DFT results

Crystal; System; Functional; Remark; Bond dissociation energy (BDE) at 0 K [eV]
IrI₂ + I channel of gas-phase IrI₃ dissociation; -; PBE0-D3(BJ)//ωB97X-D3(BJ); "not checked against measurements; includes a large, rough spin-orbit shift; a ground state's spin is unsure"; 1.47
gas-phase dissociation SnCl2(OMe2) → SnCl2 + Me2O; -; ωB97M-V//ωB97X-D3(BJ); not checked against measurements; 0.76
gas-phase dissociation MoO(Me-amd) → MoO + Me-amd; Me-amd: N,N'-dimethylacetamidinato; ωB97M-V//ωB97X-D3(BJ); not checked against measurements; 4.60
VCl + O channel of gas-phase VOCl dissociation; -; r2SCAN-D4//ωB97X-D3(BJ); not checked against measurements; 6.46